When tetragonal PZT 50/50 in #99 is calculated with mBJ, the calculated E_g is 2.51 eV.
We ran r2SCAN on monoclinic Ni2KF6 in #15 and found that its largest atomic spin magnetic moment is 2.110 μ_B.
We ran PBEsol on KNaGeAs2 in Ima2 (-1% biaxial strain in the (001) plane) and found that its calculated E_g is 0.64 eV.
When trigonal TaSi4C5 in #156 ((0001) in-plane biaxial strain of -1.5%) is calculated with PBEsol, the N(E) within ~0.2 eV of E_F is 0.317 states/eV per atom, the strain energy is 8.628 meV atom⁻¹ and the ⟨σ_∥⟩ (tension positive) is -8.179 GPa.
We ran optB86b-vdW on tetragonal WRbP2F in #123 and found that its volume is 20.0 A^3/atom.
We ran PET-MAD-S 1.6 (machine-learned potential) on Sn4S5Se3 in Cm (-1% biaxial strain in the (001) plane) and found that its strain energy is 1.532 meV atom⁻¹ and its ⟨σ_∥⟩ (tension positive) is -1.022 GPa.
When orthorhombic NiCoW2 in #47 ((001) in-plane biaxial strain of +1.5%) is calculated with PW91, the N(E) within ~0.2 eV of E_F is 0.751 states/eV per atom and the average electron speed at the Fermi level is 3.655 10⁵ m/s.
When rhombohedral calcium titanate in #160 is calculated with GW (G0W0@PBE), the calculated smallest direct gap is 4.720 eV. Experiment gives CaTiO3 (orthorhombic perovskite, Pnma) a smallest direct gap of 3.5 eV (Gamma-Gamma, approximate).
We ran PBEsol on rhombohedral PdPtRb4 in #166 (cell parameters taken from K4PtPd) and found that its calculated smallest direct gap is 1.007 eV.
We ran MACE-MPA-0+D3(BJ) (machine-learned potential) on YCrO3 in Pnma (+2% biaxial strain in the (100) plane) (remark: not the ground state) and found that its volume is 11.5 A^3/atom.
When ScGaAl2N4 in Pm is calculated with r2SCAN, the calculated smallest direct gap is 3.466 eV.
When 4H-silver ([0001], [11-20] shear strain component = +1.5%) is calculated with r2SCAN (remark: doubtful: the differences between the cells may be largely numerical noise or rounding), the N(E) within ~0.2 eV of E_F is 0.265 states/eV per atom.